r²SCAN+rVV10 run on Zn₂AuInTe₄ (I-4, No. 82) finished: net spin moment = 0.0 Bohr magnetons per atom
G₀W₀@r²SCAN (with r²SCAN's spin-orbit coupling added) run on Pt₂SeS (P-4m2, No. 115) finished: smallest direct bandgap in single-shot GW (G₀W₀) with spin–orbit effects = 1.08 eV, theoretical energy of the minimum direct gap above E_g in G₀W₀ with SO coupling = 0.00 eV
DFT-r2SCAN run on Sc₃Hf₂TaB₁₂(30-34) surface (P6/mmm, No. 191) finished: surface energy σ = 3.1 J m⁻²
r²SCAN+U run on Dy₂AlVO₆ (P2₁/c, No. 14) finished: bulk elastic modulus = 212 GPa
DFT-r2SCAN run on Al₇B₁₈ (P6/mmm, No. 191) finished: bulk elastic modulus = 186 GPa
DFT-r2SCAN run on iridium(VI) oxide(10-10) surface (P6₃22, No. 182) finished: work function = 7.1 eV
r²SCAN+rVV10 with independent particles and HSE06's gap, at long wavelengths run on Mg₃P₈Te₃ (P2₁/m, No. 11) finished: IPA birefringence Δn(0) in the static limit = 0.439, static refractive index in the independent-particle approximation = 2.68
DFT-r2SCAN run on Sc₆In₂O (Fm-3m, No. 225) finished: largest site-resolved magnetic moment = 0.30 Bohr magnetons, net magnetization = 0.24 T, absolute DOS spin polarization at E_F = 74 %, FM stabilisation energy against the most favourable competing order = 18 meV per magnetic atom